{"compound": "production of CH₃⁻ plus CF₃O by dissociative attachment of a free electron to vapor-phase CF₃OCH₃", "system": "parent molecule: methyl trifluoromethyl ether", "method": "r²SCAN-D4//ωB97X-D3(BJ)", "remark": "not checked against measurements", "thermodynamic threshold energy at 0 K [eV]": 3.89}
{"compound": "InGaZnO₄ quenched into the amorphous state at 270 K ps⁻¹", "system": "O atom (bonded to 1 Ga and 2 Zn at 1.79 to 1.95 Å), undefected host, quenched structure no. 7", "method": "HSE06 on r²SCAN geometries", "remark": "such values missed their lab check; a learned potential made the glass", "oxygen-17 quadrupolar coupling C_Q [MHz]": 5.40}